Computed values

Cl on S's site beside a vacancy of S in the same plane in free-standing monolayer 2H-MoS2 was studied in rev-vdW-DF2 (remark: a lower bound, as the guest's own compounds aren't counted; not checked against measurements), where its E^f(q = 0) at the Mo-rich limit, Cl chemical potential set by gaseous Cl2 equals 0.78 eV and its E^f(q = 0) at the S-rich limit, Cl chemical potential set by gaseous Cl2 equals 3.45 eV.
the Zr_W-V_Se defect pair in a free-standing 2H-WSe2 monolayer was studied in DFT-HSE06 (remark: not checked against measurements), where its formation energy when neutral (from hcp Zr, bcc W and solid Se) equals 1.72 eV.
Within DFT-HSE06, a pair of nitrogen atoms replacing neighboring sulfur atoms on opposite faces of a free-standing 2H-phase WS2 monolayer (remark: a lower bound, as the guest's own compounds aren't counted; not checked against measurements) is found to have an E^f(q = 0) at the W-rich limit, N chemical potential set by gaseous N2 of 1.11 eV and an E^f(q = 0) at the S-rich limit, N chemical potential set by gaseous N2 of 3.85 eV.
Se-substitutional H in freestanding ML 2H-MoSe2 was studied in rev-vdW-DF2 (remark: a lower bound, as the guest's own compounds aren't counted; not checked against measurements), where its E^f(q = 0) at the Mo-rich limit, H chemical potential set by gaseous H2 equals 1.42 eV and its E^f(q = 0) at the Se-rich limit, H chemical potential set by gaseous H2 equals 2.34 eV.
Within rev-vdW-DF2, interstitial Ti inside the layer in free-standing monolayer 2H-MoTe2 (remark: not checked against measurements) is found to have a q = 0 formation energy w.r.t. hcp Ti of 0.59 eV.